First-principles data

Zn2SnSiP4 (space group C2) by PET-OMAD-S (machine-learned potential) → energy of mixing from ZnSnP2 and ZnSiP2 in the I-42d structure 8.131 meV/atom